DFT results

Q: What does r²SCAN give for AgAuCd2 (space group Fm-3m)?
A: The CIELAB lightness L* is 84, the CIELAB a* is 1, the color parameter b* is -4 and the CIELAB chroma C* is 4.

Q: What does r²SCAN give for Pd3Ge2 (space group Cmcm)?
A: The CIELAB lightness L* is 80, the CIELAB a* is 0.00, the color parameter b* is 4 and the CIELAB chroma C* is 4.

Q: What does r²SCAN give for HfFe4Sn (space group F-43m)?
A: The CIELAB lightness L* is 81, the CIELAB a* is 1, the color parameter b* is 6 and the CIELAB chroma C* is 6.

Q: What does r²SCAN give for Ca2PtGe2 (space group C2/m)?
A: The CIELAB lightness L* is 70, the CIELAB a* is 3, the color parameter b* is -2 and the CIELAB chroma C* is 4.